Calculations on Nb substituting for Ti in anatase TiO2 (I41/amd) (under -1% of biaxial strain in the (001) plane, 25% Nb) with PBEsol yield a lattice constant a of 3.736 Å, a lattice constant c of 10.01 Å, a mean distance from the doped site to its 6 nearest neighbours of 1.972 Å and a change in volume per atom of 2.959 %.
Calculations on Ir substituting for Co (site 1 of 2) in C14 NbCo2 (P63/mmc) (1 in 24) with r²SCAN yield a lattice constant a of 4.794 Å, a lattice constant c of 7.958 Å, a mean distance from the doped site to its 6 nearest neighbours of 2.504 Å and a change in volume per atom of 0.790 %.
With r²SCAN, we obtain for a La atom occupying an Y lattice site (13-fold site) in AuRh3Y4 (P4/mmm) (site fraction 1/16) a lattice constant a of 3.447 Å, a lattice constant c of 14.10 Å, a mean distance from the doped site to its 13 nearest neighbours of 3.236 Å and a change in volume per atom of 0.998 %.
With r²SCAN, we obtain for WTa2CN2 (P3m1) a lattice constant a of 2.930 Å and a lattice constant c of 8.628 Å.